Computed values

hybrid DFT (HSE06) run on Br6CsV [F-43m] finished: theoretical E_gap = 1.48 eV
LAK run on Co3Nb [I4/mmm], at p = 6 GPa (remark: doubtful: the cell isn't fully relaxed) finished: theoretical E_gap = 0.00 eV
DFT (r2SCAN) run on PTi2 [Pnma], at the lattice parameters of V2P finished: theoretical E_gap = 0.00 eV
hybrid DFT (HSE06) run on Hg4Mg2PbSe7 [R3m] finished: theoretical E_gap = 0.69 eV
HSE06+D3(BJ) run on C8H6N2O2Te4 [P-1] finished: theoretical E_gap = 0.00 eV
RS-DDH run on Li3NbS2Se2 [Cmm2] finished: theoretical E_gap = 4.40 eV
HSE06+D3(BJ) run on C6H10Se6 [C2], at p = 6 GPa finished: theoretical E_gap = 1.56 eV
SCAN0 run on Ca3HfMn2O9 [P-3m1] finished: theoretical E_gap = 4.49 eV
LAK run on Mg2TaO3 [C2/m] (remark: doubtful: a missing or small moment may come from starting with too little spin, or none) finished: theoretical E_gap = 0.00 eV
DD-PBE0 run on C6N4 [P21/c] finished: theoretical E_gap = 4.87 eV
HSE12s run on In3Pd4 [R-3], uniaxial [1-100] strain of +1.5% finished: theoretical E_gap = 0.00 eV
DFT (r2SCAN) run on CoLa2 [R-3m] finished: theoretical E_gap = 0.00 eV
DFT (LDA) run on Hf2Se4Te2V [C2/m], at p = 6 GPa finished: theoretical E_gap = 0.00 eV
DFT (LDA) run on AtLu3O4 [P4/mmm] finished: theoretical E_gap = 1.28 eV
hybrid DFT (HSE06) run on Sc3Pb7 [Cmmm] finished: theoretical E_gap = 0.00 eV
BLYP run on Ca2Ir4Si3Zn [P-4m2], at the lattice parameters of Ca2Ir4ZnGe3 finished: theoretical E_gap = 0.00 eV